Simulation summary

When NaZr4Se8 in R-3m, no. 166 is calculated with r2SCAN+rVV10, the total magnetic moment per atom is 0.00 Bohr magnetons per atom.
When Ba2HoNbO6 in Fm-3m is calculated with r2SCAN (remark: 4f moments left out), the total magnetic moment per atom is 0.00 Bohr magnetons per atom.